DFT results

Formula, System, Functional, Remark, Result
Ga-site vacancy close to the interface of SiO2 on the polar GaN faces, "in GaN, 5.9 Å from interface 1 (GaN (0001), Ga face, against SiO2), 4 N neighbours", HSE06, one site in one model, "net spin moment (charge state -3) 0.00 μB; shortest distance across the vacancy, N-N (charge state -3) 3.47 Å"
oxygen vacancy near the interface of (0001)-oriented GaN with HfO2, "0.8 Å into amorphous HfO2 from interface 1 (Ga face, (0001), of GaN), site bonded to 1 Ga + 2 Hf", HSE06, one site in one model, "net spin moment (charge state -2) 0.00 μB; shortest distance across the vacancy, Ga-Hf (charge state -2) 2.77 Å"
oxygen vacancy with 2 incorporated hydrogen atoms near the interface of amorphous Hf0.5Zr0.5O2 on amorphous SiO2, distance from interface 1 into the amorphous Hf0.5Zr0.5O2: 1.2 Å, HSE06, one site in one model; the passivant doesn't stay bonded at the defect; its depth differs with its charge, net spin moment (charge state +4) 0.00 μB
near-interface H interstitial in nitrided SiO2/4H-SiC on the polar faces, "C-face 4H-SiC(000-1) with nitrided SiO2, in the amorphous SiO2 0.3 Å from interface 2, coordinated to 1 N at charge +1 and 1 C at charge -1", HSE06, one site in one model; its rebonding leaves an atom further out short of a bond, "net spin moment (charge state -1) 0.00 μB; length of the H atom's shortest bond, to C (charge state -1) 1.092 Å; intrinsic atomic orbital (IAO) charge of the H atom (charge state -1) 0.20 e"
Ga-on-As substitution close to the interface of a pseudomorphic In0.5Ga0.5As layer on InP(001), "9.6 Å from interface 2 on the In0.5Ga0.5As side, at a site with 2 Ga and 2 In nearest neighbours", HSE06, one site in one model, "net spin moment (charge state -2) 0.00 μB; length of the Ga atom's shortest bond, to Ga (charge state -2) 2.395 Å; intrinsic atomic orbital (IAO) charge of the Ga atom (charge state -2) -0.46 e"
one Br atom on free-standing graphene with a divacancy whose 4 rim atoms are replaced by N, in its as-landed position, RPBE-D3(0) on r²SCAN+rVV10 geometries, -, net spin moment 1 μB
Si vacancy near the SiO2/Si0.75Ge0.25(110) interface (Si0.75Ge0.25 strained to Si), "2.9 Å from interface 1 on the Si0.75Ge0.25 side, at a site with 2 Ge and 2 Si nearest neighbours", HSE06, one site in one model; its rebonding leaves an atom further out short of a bond, "net spin moment (charge state 0) 0.00 μB; shortest distance across the vacancy, Ge-Ge (charge state 0) 3.50 Å"
oxygen vacancy near the interface of (110)-oriented In0.5Ga0.5As with Al2O3, "2.5 Å into the amorphous Al2O3 from interface 2, the lower (110) face of In0.5Ga0.5As against Al2O3, at a site bonded to 3 Al", HSE06, one site in one model, "net spin moment (charge state 0) 0.00 μB; shortest distance across the vacancy, Al-Al (charge state 0) 2.66 Å"